Simulation summary

At the r2SCAN+U level, CeAl2AmO6 [Imm2] shows a nearest-neighbour Al–O distance of 1.89 Å, a nearest-neighbour Ce–O distance of 2.40 Å and a nearest-neighbour Am–O distance of 2.41 Å. According to r2SCAN, V4GeC2P [P-6m2] has a volume-normalized absorption cross section of a small nanosphere in water (400–700 nm) of 14 μm²/μm³ and a volume-normalized absorption cross section of a small nanosphere in water (700–1350 nm) of 4.6 μm²/μm³. According to r2SCAN, breyite (CaSiO$_3$) [P$\bar{1}$] has an average QTAIM atomic volume of Ca of 12.2 Å^3, an average QTAIM atomic volume of Si of 2.8 Å^3 and an average QTAIM atomic volume of O of 15.9 Å^3. According to r2SCAN, the Mg-Mn-Ni compound MgMn$_2$Ni$_9$ [P4/mmm] has a L* value of 83, an a* of -1, a b* (CIELAB color) of 3 and a metric chroma C*$_{ab}$ of 3.